Computed values

rev-vdW-DF2 gives vacancy-ordered double perovskite Rb$_{2}$TeCl$_{6}$ [No. 225] a density ρ of 3.21 g/cc and an E$_{compound}$ − E$_{competing}$ phases of -86 meV per atom. In experiments on Rb2TeCl6 (Fm-3m), the density is 3.146 g/cm³.
rev-vdW-DF2 gives LiBH$_{4}$ [No. 198] a density ρ of 0.75 g/cc and an E$_{compound}$ − E$_{competing}$ phases of 12 meV per atom. When LiBH4 (orthorhombic, Pnma) is measured, the density is 0.66 g/cm³.
r2SCAN gives PdSrP [No. 187] a density ρ of 5.65 g/cc, an E$_{compound}$ − E$_{competing}$ phases of -49 meV per atom, an E$_{coh}$ of 4.21 eV atom⁻¹ and an electronic DOS g(E$_{F}$) of 0.40 per eV per atom.
r2SCAN gives SnRuHf [No. 189] a density ρ of 12.01 g/cc, an E$_{compound}$ − E$_{competing}$ phases of 37 meV per atom, an E$_{coh}$ of 5.87 eV atom⁻¹ and an electronic DOS g(E$_{F}$) of 0.29 per eV per atom.
r2SCAN+rVV10 gives Li2ZrP2 [P-3m1] a density ρ of 3.28 g/cc, an E$_{coh}$ of 4.35 eV atom⁻¹ and an electronic DOS g(E$_{F}$) of 0.037 per eV per atom.
r2SCAN gives Os$_{3}$YLu$_{6}$ [No. 123] a density ρ of 11.84 g/cc, an E$_{compound}$ − E$_{competing}$ phases of 37 meV per atom, an E$_{coh}$ of 5.73 eV atom⁻¹ and an electronic DOS g(E$_{F}$) of 0.51 per eV per atom.
LDA predicts that cubic Al$_{3}$Zr has a density ρ of 4.34 g/cc and an electronic DOS g(E$_{F}$) of 0.43 per eV per atom. In experiments on Al3Zr (tetragonal, I4/mmm), the density is 4.1 g/cm³.
r2SCAN+rVV10 predicts that ZrO(ClO2)2 [P4bm] has a density ρ of 2.87 g/cc, an E$_{compound}$ − E$_{competing}$ phases of 364 meV per atom and an E$_{coh}$ of 4.00 eV atom⁻¹.
r2SCAN gives Ga$_{4}$Pt [No. 123] a density ρ of 8.24 g/cc, an E$_{compound}$ − E$_{competing}$ phases of 57 meV per atom and an electronic DOS g(E$_{F}$) of 0.29 per eV per atom.
r2SCAN predicts that Li2RhSi [F-43m] has a density ρ of 4.94 g/cc, an E$_{compound}$ − E$_{competing}$ phases of 75 meV per atom, an E$_{coh}$ of 3.87 eV atom⁻¹ and an electronic DOS g(E$_{F}$) of 0.37 per eV per atom.
r2SCAN+rVV10 predicts that IrPoI [No. 12] has a density ρ of 10.16 g/cc, an E$_{compound}$ − E$_{competing}$ phases of 56 meV per atom and an E$_{coh}$ of 3.91 eV atom⁻¹.
rev-vdW-DF2 predicts that CaSbS$_{2}$I [No. 12] has a density ρ of 4.16 g/cc and an E$_{compound}$ − E$_{competing}$ phases of 29 meV per atom.
PBE predicts that CdCaGe [No. 129] has a density ρ of 5.14 g/cc, an E$_{compound}$ − E$_{competing}$ phases of 55 meV per atom, an E$_{coh}$ of 2.58 eV atom⁻¹ and an electronic DOS g(E$_{F}$) of 0.22 per eV per atom.
r2SCAN predicts that ZnCdSi$_{2}$O$_{6}$ [No. 15] has a density ρ of 4.88 g/cc.
r2SCAN+rVV10 predicts that Zn$_{3}$PIBr$_{2}$ [No. 6] has a density ρ of 4.55 g/cc, an E$_{compound}$ − E$_{competing}$ phases of 2 meV per atom and an E$_{coh}$ of 2.54 eV atom⁻¹.
r2SCAN+rVV10 gives Pb2BiCl [P63/mmc] a density ρ of 8.47 g/cc, an E$_{compound}$ − E$_{competing}$ phases of 74 meV per atom, an E$_{coh}$ of 2.99 eV atom⁻¹ and an electronic DOS g(E$_{F}$) of 0.05 per eV per atom.
rev-vdW-DF2 predicts that ZrBr$_{2}$ [No. 160] has a density ρ of 5.62 g/cc and an E$_{compound}$ − E$_{competing}$ phases of -77 meV per atom. Experiment gives ZrBr2 (phase not stated) a density of 5 g/cm³.
r2SCAN gives CaLi$_{4}$N$_{3}$H$_{3}$ [No. 44] a density ρ of 1.79 g/cc, an E$_{compound}$ − E$_{competing}$ phases of 38 meV per atom and an E$_{coh}$ of 3.34 eV atom⁻¹.
r2SCAN+rVV10 predicts that TeO$_{2}$ [No. 26] has a density ρ of 5.87 g/cc, an E$_{compound}$ − E$_{competing}$ phases of 41 meV per atom and an E$_{coh}$ of 3.81 eV atom⁻¹. Experiment gives TeO2 (P41212) a cohesive energy of 3.57 eV per atom (heats of formation). Experiment gives TeO2 (paratellurite, P41212) a density of 5.9 g/cm³ (single crystal, 293 K).
PBEsol predicts that Cd$_{2}$La [No. 191] has a density ρ of 7.95 g/cc and an electronic DOS g(E$_{F}$) of 0.74 per eV per atom.
r2SCAN gives Al$_{2}$Rh$_{3}$Mg [No. 164] a density ρ of 7.87 g/cc, an E$_{compound}$ − E$_{competing}$ phases of -6 meV per atom and an electronic DOS g(E$_{F}$) of 0.19 per eV per atom.
PBEsol gives Pd$_{2}$MgLu [No. 225] a density ρ of 9.64 g/cc and an electronic DOS g(E$_{F}$) of 0.48 per eV per atom.
r2SCAN predicts that Pd$_{2}$Mg$_{5}$Ca [No. 38] has a density ρ of 3.63 g/cc, an E$_{coh}$ of 2.77 eV atom⁻¹ and an electronic DOS g(E$_{F}$) of 0.459 per eV per atom.
r2SCAN gives NbNdO$_{4}$ [No. 14] a density ρ of 6.26 g/cc and an E$_{compound}$ − E$_{competing}$ phases of 46 meV per atom.